Calculated properties

HfZrO4 (space group P-1), In on Zr's site, an ordered alloy; DFT (r2SCAN); r_min(In–O), charge state q = +1: 2.09 angstrom; off-centre displacement of the In atom at charge +1: 0.21 angstrom; r_min(In–O), charge state q = 0: 2.11 angstrom; off-centre displacement of the In atom at charge 0: 0.12 angstrom; r_min(In–O), charge state q = -1: 2.11 angstrom; off-centre displacement of the In atom at charge -1: 0.05 angstrom
alpha-Ga2O3, In-for-Ga substitution; DD-RSH-CAM (remark: this charge state isn't settled); r_min(In–O), charge state q = +2: 1.97 angstrom; off-centre displacement of the In atom at charge +2: 0.27 angstrom; r_min(In–O), charge state q = +1: 2.04 angstrom; off-centre displacement of the In atom at charge +1: 0.08 angstrom; r_min(In–O), charge state q = 0: 2.05 angstrom; off-centre displacement of the In atom at charge 0: 0.08 angstrom
periclase (MgO), In-for-Mg substitution; DD-RSH-CAM; r_min(In–O), charge state q = +1: 2.13 angstrom; off-centre displacement of the In atom at charge +1: 0.00 angstrom; r_min(In–O), charge state q = -1: 2.35 angstrom; off-centre displacement of the In atom at charge -1: 0.00 angstrom
rutile SnO2 (space group P4_2/mnm), In-for-Sn substitution; hybrid DFT (HSE06); r_min(In–O), charge state q = +1: 2.02 angstrom; off-centre displacement of the In atom at charge +1: 0.34 angstrom; r_min(In–O), charge state q = 0: 2.08 angstrom; off-centre displacement of the In atom at charge 0: 0.13 angstrom; r_min(In–O), charge state q = -1: 2.13 angstrom; off-centre displacement of the In atom at charge -1: 0.00 angstrom
alpha-Al2O3 (space group R-3c), In on Al's site; DFT (r2SCAN); r_min(In–O), charge state q = 0: 2.01 angstrom; off-centre displacement of the In atom at charge 0: 0.16 angstrom; r_min(In–O), charge state q = -2: 2.16 angstrom; off-centre displacement of the In atom at charge -2: 0.56 angstrom
tetragonal BaTiO3 (space group P4mm), In on Ti's site; DD-RSH-CAM (remark: the perfect host is probably unstable at 0 K; this charge state isn't settled); r_min(In–O), charge state q = 0: 2.12 angstrom; off-centre displacement of the In atom at charge 0: 0.09 angstrom; r_min(In–O), charge state q = -1: 2.12 angstrom; off-centre displacement of the In atom at charge -1: 0.10 angstrom
cubic SrTiO3, In-for-Ti substitution; hybrid DFT (HSE06) (remark: this charge state isn't settled); r_min(In–O), charge state q = 0: 2.07 angstrom; off-centre displacement of the In atom at charge 0: 0.04 angstrom; r_min(In–O), charge state q = -1: 2.08 angstrom; off-centre displacement of the In atom at charge -1: 0.00 angstrom
anatase TiO2 (space group I41/amd), In on Ti's site; DD-RSH-CAM (remark: this charge state isn't settled); r_min(In–O), charge state q = -1: 2.08 angstrom; off-centre displacement of the In atom at charge -1: 0.00 angstrom
ferroelectric LiNbO3 (space group R3c), In on Nb's site; DFT (r2SCAN); r_min(In–O), charge state q = -1: 2.07 angstrom; off-centre displacement of the In atom at charge -1: 0.11 angstrom; r_min(In–O), charge state q = -2: 2.07 angstrom; off-centre displacement of the In atom at charge -2: 0.05 angstrom
wurtzite BeO (space group P6_3mc), In-for-Be substitution; DD-RSH-CAM; r_min(In–O), charge state q = +1: 1.96 angstrom; off-centre displacement of the In atom at charge +1: 0.04 angstrom; r_min(In–O), charge state q = 0: 2.05 angstrom; off-centre displacement of the In atom at charge 0: 0.03 angstrom; r_min(In–O), charge state q = -1: 2.12 angstrom; off-centre displacement of the In atom at charge -1: 0.10 angstrom
wurtzite ZnO (space group P6_3mc), In-for-Zn substitution; hybrid DFT (HSE06); r_min(In–O), charge state q = +1: 2.04 angstrom; off-centre displacement of the In atom at charge +1: 0.02 angstrom
YAG (Y3Al5O12), In-for-Y substitution; DD-RSH-CAM (remark: this charge state isn't settled); r_min(In–O), charge state q = -2: 2.55 angstrom; off-centre displacement of the In atom at charge -2: 0.00 angstrom